First-principles data

Compound, Space group, System, Theory, Remark, Result
GaSb strained by +1.5%, -, -, "golden rule with model ε(q) on k·p from HSE with spin-orbit coupling, exact exchange interpolated by composition", -, log10 of the direct hole Auger coefficient Cp -28.76 cm⁶/s
rhombohedral BiIO₆, R3, -, r2SCAN+rVV10, -, net spin moment 0.00 Bohr magnetons per atom
monoclinic TlAsSe₂, P2₁, -, DFT (r2SCAN), -, ΔEf -0.26 eV/atom
tetragonal BaAg₂Si₂, I4/mmm, -, DFT-PBE, -, atomic volume 22.0 Å3/atom
hexagonal TmBe₃N₃, P6₃/mmc, -, DFT (r2SCAN), 4f moments left out, net spin moment 0.00 Bohr magnetons per atom
hexagonal YScNi, P-62m, Hᵢ defect, BEEF-vdW, -, binding energy Eb of one inserted H atom 0.54 eV; ΔV on adding one H atom 1.1 Å³; Δμ_tot of the cell upon incorporation of a single H atom 0.00 μB
Bi9Zn2Br9, P321, -, DFT (r2SCAN), -, volumetric mass density 5.60 g/cm3; E_hull (compound itself excluded from the hull) 85 meV/atom; cohesive energy Ec 2.28 eV/atom
tetragonal ScIrAs, P4/nmm, -, r2SCAN+rVV10, -, atomic volume 17.8 Å3/atom
tetragonal TlAlS₂, I4/mcm, -, hybrid DFT (HSE06), -, calculated band-gap energy 1.27 eV
cubic SrIr₃B(100) slab, Pm-3m, terminated at a different atomic plane, r2SCAN+rVV10, -, γ_surf 2.23 J/m^2
tetragonal BaSr₃ZnF₁₀, I4mm, -, DFT (r2SCAN), -, atomic volume 15.1 Å3/atom
hexagonal LaNiGe, P-6m2, -, DFT (r2SCAN), -, net spin moment 0.00 Bohr magnetons per atom